{"formula": "(NO₂)H₃F₄", "sg": "No. 8", "xc": "rev-vdW-DF2", "mass density [g/cm3]": 1.55, "decomposition energy ΔE_d (compound minus competing phases) [meV/atom]": 20}
{"formula": "Cs2HBr3Cl2", "sg": "C2/m", "xc": "DFT-r2SCAN", "mass density [g/cm3]": 3.39, "decomposition energy ΔE_d (compound minus competing phases) [meV/atom]": 40, "atomisation energy per atom [eV/atom]": 2.52}
{"formula": "Na₂Al₂O(BO₃)₂", "sg": "No. 146", "xc": "DFT-r2SCAN", "mass density [g/cm3]": 2.49, "atomisation energy per atom [eV/atom]": 5.96, "expt.": "Na2Al2O(BO3)2 (trigonal, P-31c): density = 2.532 g/cm³ (powder, calculated from X-ray cell, X-ray Rietveld refinement)"}
{"formula": "Th₂Au₂Al", "sg": "No. 127", "xc": "DFT-r2SCAN", "mass density [g/cm3]": 12.06, "decomposition energy ΔE_d (compound minus competing phases) [meV/atom]": 49, "atomisation energy per atom [eV/atom]": 5.09, "DOS at the Fermi level [per eV per atom]": 0.76}
{"formula": "LiGeAsTe₃", "sg": "No. 156", "xc": "r2SCAN+rVV10", "mass density [g/cm3]": 5.78, "decomposition energy ΔE_d (compound minus competing phases) [meV/atom]": 51, "atomisation energy per atom [eV/atom]": 2.98}
{"formula": "Fe₂RuIr", "sg": "No. 139", "xc": "DFT-r2SCAN", "mass density [g/cm3]": 12.74, "decomposition energy ΔE_d (compound minus competing phases) [meV/atom]": 42, "atomisation energy per atom [eV/atom]": 5.78, "DOS at the Fermi level [per eV per atom]": 0.47}
{"formula": "LiPtAuIn₄", "sg": "No. 123", "xc": "DFT-r2SCAN", "mass density [g/cm3]": 10.16, "decomposition energy ΔE_d (compound minus competing phases) [meV/atom]": 28, "atomisation energy per atom [eV/atom]": 3.36, "DOS at the Fermi level [per eV per atom]": 0.26}
{"formula": "Zn3O2(OH)2", "sg": "P-3m1", "xc": "DFT-r2SCAN", "mass density [g/cm3]": 4.73, "decomposition energy ΔE_d (compound minus competing phases) [meV/atom]": 215, "atomisation energy per atom [eV/atom]": 3.50}
{"formula": "Zn₂In₂N₃F", "sg": "No. 115", "xc": "r2SCAN+rVV10", "mass density [g/cm3]": 6.25, "decomposition energy ΔE_d (compound minus competing phases) [meV/atom]": 18, "atomisation energy per atom [eV/atom]": 3.56}
{"formula": "Nb₂O₃BrCl₃", "sg": "No. 33", "case": "spin-restricted", "xc": "DFT-r2SCAN", "mass density [g/cm3]": 3.21, "atomisation energy per atom [eV/atom]": 5.07}
{"formula": "ZrTaWTc3", "sg": "P3m1", "xc": "DFT-r2SCAN", "mass density [g/cm3]": 12.87, "decomposition energy ΔE_d (compound minus competing phases) [meV/atom]": 19, "atomisation energy per atom [eV/atom]": 7.11, "DOS at the Fermi level [per eV per atom]": 0.25}
{"formula": "Li₃Rh", "sg": "No. 164", "xc": "r2SCAN+D4", "mass density [g/cm3]": 3.71, "decomposition energy ΔE_d (compound minus competing phases) [meV/atom]": 39, "DOS at the Fermi level [per eV per atom]": 0.29}
{"formula": "Sr2Sb2O2S3", "sg": "C2/m", "xc": "r2SCAN+rVV10", "mass density [g/cm3]": 4.68, "decomposition energy ΔE_d (compound minus competing phases) [meV/atom]": -5, "atomisation energy per atom [eV/atom]": 4.46}
{"formula": "Ti₂WS₈", "sg": "No. 6", "xc": "rev-vdW-DF2", "mass density [g/cm3]": 4.31}
{"formula": "antiperovskite Fe₄N", "xc": "DFT-PBE", "mass density [g/cm3]": 7.24, "decomposition energy ΔE_d (compound minus competing phases) [meV/atom]": 20, "atomisation energy per atom [eV/atom]": 5.02, "DOS at the Fermi level [per eV per atom]": 0.87, "expt.": "density = 7.21 g/cm³ (roaldite, γ')"}
{"formula": "PbGeF₆", "sg": "No. 166", "xc": "r2SCAN+rVV10", "mass density [g/cm3]": 6.52, "decomposition energy ΔE_d (compound minus competing phases) [meV/atom]": -97, "atomisation energy per atom [eV/atom]": 4.29}